Computed values

Calculations on vanadium aluminum fluoride (VAlF5) (#71) with LAK yield a maximum local spin moment of 2.711 μ_B.
With DFT-HSE06, we obtain for rubidium thallium terbium sulfide (Rb2TlTb3S6) (#12) (under an applied pressure of 0.5 GPa) a maximum local spin moment of 5.986 μ_B.
Calculations on BaGd2S3 (C2/m) with HISS yield a maximum local spin moment of 7.125 μ_B.
Calculations on lanthanum gadolinium selenide (La6GdSe8) (#225) with PBEsol+U+SOC yield a maximum local spin moment of 6.895 μ_B and a magnitude of the largest atomic orbital magnetic moment of 0.003 μ_B.
Calculations on Np1 O1 Se1 (#129) (+1.6% uniaxial deformation along [100]) with DFT-PBEsol yield a maximum local spin moment of 3.188 μ_B, an E(ε) − E(0) of 1.922 meV/atom and a uniaxial stress (+ tensile, − compressive) of 2.494 GPa.
With DFT-r2SCAN, we obtain for Sr2UCu2S5 (C2/m) (+3% uniaxial strain along [001], other dimensions held) a maximum local spin moment of 2.097 μ_B.
With HISS, we obtain for S7 Se1 Sn2 V2 (#156) (under an applied pressure of 1 GPa) a maximum local spin moment of 1.808 μ_B.
With HSEsol, we obtain for barium erbium palladium oxide (BaEr2PdO5) (#71) a maximum local spin moment of 2.971 μ_B.
With DFT-HSE06, we obtain for calcium vanadium oxide (Ca2V3O8) (#12) (under biaxial strain of +1.5% in the (001) plane) a maximum local spin moment of 0.851 μ_B, an E(ε) − E(0) of 2.963 meV/atom and a mean in-plane stress σ_∥ (positive = tensile) of 2.582 GPa.
With WC, we obtain for LaCr2AlO6 (R3) (remark: not the ground state) a maximum local spin moment of 2.689 μ_B.
With DFT-r2SCAN, we obtain for Nb7Ni intermetallic (#229) (constrained to the V7Ni lattice) a maximum local spin moment of 0.000 μ_B, a VRH Poisson's ratio of 0.364, a longitudinal wave speed c_L in a polycrystal of 7.526 km s⁻¹, a polycrystalline transverse sound velocity of 3.475 km s⁻¹ and a Debye temperature from elastic constants of 498.7 K.
Calculations on cesium potassium rhodium oxide (CsK2RhO2) (#139) (under biaxial strain of +2% in the (001) plane) with SCAN+rVV10 yield a maximum local spin moment of 1.384 μ_B.